MnSn3O8 [Pmmm]
functional: r2SCAN+rVV10
formation energy: -1.93 eV/atom

TiIrGe [Pnma]
functional: r²SCAN
net magnetic moment: 0.00 μB/atom

V2O5 (vanadia) [P4/n], (001) surface
functional: r²SCAN
surface energy: 0.14 J/m2

(21-31)-oriented La3ErO6 surface [R-3]
functional: r²SCAN
surface energy: 1.05 J/m2

Zn3PdO4 [P42/mmc]
functional: r²SCAN
density: 6.33 g/cm³
energy above competing phases: 36 meV/atom
cohesive energy: 3.82 eV/atom

PdAlF6 [P-1], (101) surface
functional: r²SCAN
surface energy: 0.57 J/m2

MgPdTeO6 [P312]
functional: HSE06
net magnetic moment: 0.00 μB/atom

(011)-oriented MoTc2B surface [Cmcm]
functional: r²SCAN
work function: 4.74 eV

KAgIn2S4 [I-4]
functional: r2SCAN+rVV10
volume: 25.1 Å³/atom

Ta3W13SnSb [I4mm]
functional: r²SCAN
density: 16.91 g/cm³
energy above competing phases: 85 meV/atom
cohesive energy: 7.40 eV/atom
states at Fermi level: 0.51 per eV per atom

NaAlO2 (sodium metaaluminate) [Cc]
functional: HSE06
formation energy: -2.60 eV/atom
measured: NaAlO2 (Pna21): formation enthalpy -1133 kJ/mol (298 K)

BeGa2Se4 [I-4]
functional: r2SCAN+rVV10
bulk modulus: 54 GPa

A-type dysprosium(III) oxide
functional: r2SCAN+rVV10
share of the equilibrium shape on {0001}: 19 %

W2OsRh3 [Pmn21]
functional: r²SCAN
volume: 14.4 Å³/atom

Ca7Y5Os4O24 [P1]
functional: r2SCANh
net magnetic moment: 0.03 μB/atom

FeCoBe2 [I4/mmm], (111) surface
functional: r²SCAN
work function: 4.53 eV

Cu15TaNb4S20 [P-42m], Zr on Nb's site
functional: the study of a defect (r2SCAN, against HSE06's band edges)
defect's formation energy in mid-gap, under the growth that favours it: 0.67 eV

lutetium orthoaluminate perovskite
functional: an optimally tuned hybrid (PBE-based, with a spin-orbit correction)
calculated excess of the least direct gap over the band gap, by the optimally tuned hybrid: 0.00 eV

Li7ScHf2N6 [P-31m], neutral N vacancy defect (v(N))
functional: r²SCAN
change of the net moment by a vacancy: 0.00 μB

Os3As2S4 [P21/c]
functional: r²SCAN
volume: 16.3 Å³/atom

Mg3Al2As4 [P-3m1]
functional: r2SCAN+rVV10
shear modulus: 25 GPa
Young's modulus: 65 GPa

Co5Ni4 [I4/mmm]
functional: r²SCAN
net magnetic moment: 1.31 μB/atom

(110)-oriented Ho3Pt surface [Pnma]
functional: r²SCAN
surface energy: 1.23 J/m2

(110)-oriented Nb3Al2C surface [P4132]
functional: r²SCAN
work function: 4.06 eV